La₂H₂Te₂SeS in Pm, No. 6 by MS1 (remark: doubtful: the cell and its end members may not have kept one structure) => energy of mixing from LaHTeSe and LaHTeS in the Pm structure 16.29 meV/atom